Calculated properties

r2SCAN+rVV10 gives C16H12N2O3 in P-1, #2 an electrons per atom (filled shells, C 2p) of 2.7, a band centre from the valence band top (filled shells, C 2p) of -4.90 eV, an electrons per atom (filled shells, H 1s) of 0.7, a band centre from the valence band top (filled shells, H 1s) of -5.68 eV, an electrons per atom (filled shells, O 2p) of 4.4 and a band centre from the valence band top (filled shells, O 2p) of -3.53 eV. DFT (r2SCAN) predicts that SrCr2O7 in P4_2/nmc, #137 has an electrons per atom (filled shells, Cr 3d) of 3.9, a band centre from the valence band top (filled shells, Cr 3d) of -3.55 eV, an electrons per atom (filled shells, O 2p) of 4.7 and a band centre from the valence band top (filled shells, O 2p) of -2.02 eV. r2SCAN+U gives Pu4PI5 in C2/m, #12 an electrons per atom (filled shells, Pu 6d) of 1.9, an electrons per atom (filled shells, Pu 5f) of 5.7, a band centre from the Fermi level (filled shells, Pu 5f) of -1.12 eV, an electrons per atom (filled shells, P 3p) of 3.6, a band centre from the Fermi level (filled shells, P 3p) of -3.00 eV and an electrons per atom (filled shells, I 5p) of 5.1. DFT (r2SCAN) gives Sc6RuTe2 in P-62m, #189 an electrons per atom (filled shells, Sc 3d) of 1.9, a band centre from the Fermi level (filled shells, Sc 3d) of -1.63 eV, an electrons per atom (filled shells, Ru 4d) of 7.5, a band centre from the Fermi level (filled shells, Ru 4d) of -2.48 eV, an electrons per atom (filled shells, Te 5s) of 1.7 and a band centre from the Fermi level (filled shells, Te 5s) of -12.82 eV. DFT (r2SCAN) gives Na4Ce3SnS8 in R-3m, #166 an electrons per atom (filled shells, S 3p) of 4.8 and a band centre from the Fermi level (filled shells, S 3p) of -2.56 eV. DFT (r2SCAN) gives SrMgInSn2 in I-4m2, #119 an electrons per atom (filled shells, Sn 5p) of 3.4 and a band centre from the Fermi level (filled shells, Sn 5p) of -2.53 eV. r2SCAN+rVV10 predicts that BiF5 in I4/m, #87 has an electrons per atom (filled shells, Bi 6s) of 0.9, a band centre from the valence band top (filled shells, Bi 6s) of -7.77 eV, an electrons per atom (filled shells, Bi 6p) of 0.8, a band centre from the valence band top (filled shells, Bi 6p) of -3.17 eV, an electrons per atom (filled shells, F 2p) of 5.5 and a band centre from the valence band top (filled shells, F 2p) of -1.30 eV. r2SCAN+rVV10 gives C3H14FInN2O6P2 in P-1, #2 an electrons per atom (filled shells, In 5p) of 0.7, a band centre from the valence band top (filled shells, In 5p) of -4.14 eV, an electrons per atom (filled shells, C 2p) of 3.0, a band centre from the valence band top (filled shells, C 2p) of -4.22 eV, an electrons per atom (filled shells, P 3p) of 1.5 and a band centre from the valence band top (filled shells, P 3p) of -4.74 eV. DFT (r2SCAN) predicts that MgPd2Ga2 in P4/mbm has an electrons per atom (filled shells, Pd 4d) of 9.4, a band centre from the Fermi level (filled shells, Pd 4d) of -3.98 eV, an electrons per atom (filled shells, Ga 4s) of 1.2, a band centre from the Fermi level (filled shells, Ga 4s) of -7.48 eV, an electrons per atom (filled shells, Ga 4p) of 2.5 and a band centre from the Fermi level (filled shells, Ga 4p) of -3.77 eV. DFT (r2SCAN) gives Pd2CuIn in P4/mmm, #123 an electrons per atom (filled shells, In 5p) of 2.1 and a band centre from the Fermi level (filled shells, In 5p) of -4.03 eV. DFT (r2SCAN) gives Th(SeO3)2 in Pna2_1, #33 an electrons per atom (filled shells, Th 6d) of 1.4, a band centre from the valence band top (filled shells, Th 6d) of -3.67 eV, an electrons per atom (filled shells, Th 5f) of 0.6, a band centre from the valence band top (filled shells, Th 5f) of -2.29 eV, an electrons per atom (filled shells, Se 4p) of 2.1 and a band centre from the valence band top (filled shells, Se 4p) of -4.68 eV. r2SCAN+rVV10 predicts that C4H8N10O2 in P-1, #2 has an electrons per atom (filled shells, C 2p) of 2.2, a band centre from the valence band top (filled shells, C 2p) of -6.22 eV, an electrons per atom (filled shells, H 1s) of 0.5, a band centre from the valence band top (filled shells, H 1s) of -7.45 eV, an electrons per atom (filled shells, O 2p) of 4.7 and a band centre from the valence band top (filled shells, O 2p) of -3.48 eV. DFT (r2SCAN) gives RbGd(SO4)2·H2O in P2_1/c, #14 an electrons per atom (filled shells, H 1s) of 0.3, a band centre from the valence band top (filled shells, H 1s) of -6.86 eV, an electrons per atom (filled shells, S 3p) of 1.2, a band centre from the valence band top (filled shells, S 3p) of -5.94 eV, an electrons per atom (filled shells, O 2p) of 4.9 and a band centre from the valence band top (filled shells, O 2p) of -2.77 eV. DFT (r2SCAN) gives YAgSn in P6_3mc, #186 an electrons per atom (filled shells, Y 4d) of 2.1, a band centre from the Fermi level (filled shells, Y 4d) of -2.55 eV, an electrons per atom (filled shells, Ag 4d) of 9.7, a band centre from the Fermi level (filled shells, Ag 4d) of -5.60 eV, an electrons per atom (filled shells, Sn 5s) of 1.4 and a band centre from the Fermi level (filled shells, Sn 5s) of -8.03 eV. DFT (r2SCAN) predicts that SrLaRh2N2 in P-4m2 has an electrons per atom (filled shells, La 5d) of 1.7, a band centre from the Fermi level (filled shells, La 5d) of -2.77 eV, an electrons per atom (filled shells, La 4f) of 0.2, a band centre from the Fermi level (filled shells, La 4f) of -2.12 eV, an electrons per atom (filled shells, Rh 4d) of 8.0 and a band centre from the Fermi level (filled shells, Rh 4d) of -2.50 eV. DFT (r2SCAN) predicts that Tl2Cr3O12 in Pbcn, #60 has an electrons per atom (filled shells, Tl 6s) of 0.7, a band centre from the valence band top (filled shells, Tl 6s) of -5.46 eV, an electrons per atom (filled shells, Tl 6p) of 0.6, a band centre from the valence band top (filled shells, Tl 6p) of -3.48 eV, an electrons per atom (filled shells, Cr 3d) of 3.9 and a band centre from the valence band top (filled shells, Cr 3d) of -3.43 eV. DFT (r2SCAN) gives RhPd14Sb in Amm2, #38 an electrons per atom (filled shells, Sb 5p) of 3.0 and a band centre from the Fermi level (filled shells, Sb 5p) of -5.04 eV. DFT (r2SCAN) gives Ba2PdPtIn4 in Amm2 an electrons per atom (filled shells, In 5s) of 1.3, a band centre from the Fermi level (filled shells, In 5s) of -5.50 eV, an electrons per atom (filled shells, In 5p) of 2.3 and a band centre from the Fermi level (filled shells, In 5p) of -2.59 eV. r2SCAN+rVV10 gives K3TlS3 in C2/m, #12 an electrons per atom (filled shells, K 3p) of 6.0, a band centre from the valence band top (filled shells, K 3p) of -12.88 eV, an electrons per atom (filled shells, Tl 6s) of 1.2, a band centre from the valence band top (filled shells, Tl 6s) of -6.00 eV, an electrons per atom (filled shells, Tl 6p) of 1.6 and an electrons per atom (filled shells, S 3p) of 5.0. DFT (r2SCAN) gives LiAl(CN2)2 in Pbcn, #60 an electrons per atom (filled shells, Al 3p) of 1.0, a band centre from the valence band top (filled shells, Al 3p) of -6.05 eV, an electrons per atom (filled shells, C 2p) of 1.9, a band centre from the valence band top (filled shells, C 2p) of -5.03 eV, an electrons per atom (filled shells, N 2p) of 4.1 and a band centre from the valence band top (filled shells, N 2p) of -3.74 eV. DFT (r2SCAN) gives Ta2Rh3Pd3 in Pmmm an electrons per atom (filled shells, Ta 5d) of 3.7, a band centre from the Fermi level (filled shells, Ta 5d) of -3.46 eV, an electrons per atom (filled shells, Rh 4d) of 8.3, a band centre from the Fermi level (filled shells, Rh 4d) of -2.84 eV, an electrons per atom (filled shells, Pd 4d) of 9.2 and a band centre from the Fermi level (filled shells, Pd 4d) of -3.68 eV. r2SCAN+rVV10 gives Pb2PuCl8 in C2/m, #12 an electrons per atom (filled shells, Pb 6s) of 2.0, a band centre from the valence band top (filled shells, Pb 6s) of -5.93 eV, an electrons per atom (filled shells, Pb 6p) of 1.2, an electrons per atom (filled shells, Pu 6d) of 2.2, an electrons per atom (filled shells, Pu 5f) of 4.9 and a band centre from the valence band top (filled shells, Pu 5f) of -1.20 eV. DFT (r2SCAN) gives ScMg14Ag in P4/mmm, #123 an electrons per atom (filled shells, Sc 3d) of 2.4, a band centre from the Fermi level (filled shells, Sc 3d) of -1.00 eV, an electrons per atom (filled shells, Ag 4d) of 9.9 and a band centre from the Fermi level (filled shells, Ag 4d) of -5.35 eV. DFT (r2SCAN) predicts that Zr2Ir3Si4 in Cmce, #64 has an electrons per atom (filled shells, Zr 4d) of 3.2, a band centre from the Fermi level (filled shells, Zr 4d) of -2.71 eV, an electrons per atom (filled shells, Ir 5d) of 8.1, a band centre from the Fermi level (filled shells, Ir 5d) of -3.83 eV, an electrons per atom (filled shells, Si 3p) of 2.8 and a band centre from the Fermi level (filled shells, Si 3p) of -4.56 eV. r2SCAN+rVV10 predicts that C10H16N2O4 in P2_1, #4 has an electrons per atom (filled shells, C 2p) of 2.9, a band centre from the valence band top (filled shells, C 2p) of -4.35 eV, an electrons per atom (filled shells, H 1s) of 0.6, a band centre from the valence band top (filled shells, H 1s) of -5.29 eV, an electrons per atom (filled shells, O 2p) of 4.6 and a band centre from the valence band top (filled shells, O 2p) of -3.28 eV. r2SCAN+rVV10 predicts that Cs3LaCe2Te6 in C2/m, #12 has an electrons per atom (filled shells, Ce 4f) of 1.2, a band centre from the valence band top (filled shells, Ce 4f) of -0.15 eV, an electrons per atom (filled shells, Te 5s) of 1.7, a band centre from the valence band top (filled shells, Te 5s) of -10.49 eV, an electrons per atom (filled shells, Te 5p) of 4.8 and a band centre from the valence band top (filled shells, Te 5p) of -1.95 eV. DFT (r2SCAN) predicts that RbCrIO6 in C2 has an electrons per atom (filled shells, Rb 4p) of 6.0, a band centre from the valence band top (filled shells, Rb 4p) of -8.69 eV, an electrons per atom (filled shells, Cr 3d) of 3.9, a band centre from the valence band top (filled shells, Cr 3d) of -2.82 eV, an electrons per atom (filled shells, I 5p) of 1.5 and a band centre from the valence band top (filled shells, I 5p) of -6.78 eV. DFT (r2SCAN) predicts that YMgTiS4 in Imma has an electrons per atom (filled shells, Y 4d) of 1.8, an electrons per atom (filled shells, Ti 3d) of 2.6, a band centre from the valence band top (filled shells, Ti 3d) of -2.52 eV, an electrons per atom (filled shells, S 3p) of 4.9 and a band centre from the valence band top (filled shells, S 3p) of -3.41 eV. r2SCAN+rVV10 gives Cs3P2 in C2/c, #15 an electrons per atom (filled shells, Cs 5p) of 5.9, a band centre from the Fermi level (filled shells, Cs 5p) of -10.16 eV, an electrons per atom (filled shells, P 3p) of 4.2 and a band centre from the Fermi level (filled shells, P 3p) of -2.20 eV. DFT (r2SCAN) gives Nb3Ge in P4_2/n, #86 an electrons per atom (filled shells, Nb 4d) of 4.2, a band centre from the Fermi level (filled shells, Nb 4d) of -2.01 eV, an electrons per atom (filled shells, Ge 4s) of 1.2, a band centre from the Fermi level (filled shells, Ge 4s) of -9.56 eV, an electrons per atom (filled shells, Ge 4p) of 2.9 and a band centre from the Fermi level (filled shells, Ge 4p) of -3.49 eV. r2SCAN+rVV10 gives BaLaRh in R-3m, #166 an electrons per atom (filled shells, Rh 4d) of 8.6 and a band centre from the Fermi level (filled shells, Rh 4d) of -2.39 eV. DFT (r2SCAN) predicts that Ba2MgAu3Sn4 in P-4m2, #115 has an electrons per atom (filled shells, Sn 5p) of 3.3 and a band centre from the Fermi level (filled shells, Sn 5p) of -2.52 eV.